{"formula": "methylated amorphous SiO2 with 2.8 Si-CH3/nm² and 1.4 OH/nm² (model of SiOCH)", "case": "reaction O-H* + Ru(EtCp)2 → O-Ru(EtCp)* + EtCpH (Ru(EtCp)2 = bis(ethylcyclopentadienyl)ruthenium), 1.45 nm² cell", "xc": "r2SCAN+rVV10", "remark": "one patch of a glass that a learned potential made; the slab may have a lower form", "dTS(H–C) of the bond formed in the reaction [angstrom]": 1.35, "dTS(Ru–O) of the bond formed in the reaction [angstrom]": 2.17, "O–H separation at the saddle point for the bond that breaks [angstrom]": 1.24, "smallest of the 5 scissile ruthenium–carbon bond distances at the transition state [angstrom]": 2.29, "longest ruthenium–carbon distance in the transition state among the 5 such bonds broken in the reaction [angstrom]": 3.12, "lower bound on the saddle-point imaginary frequency [1/cm]": 944}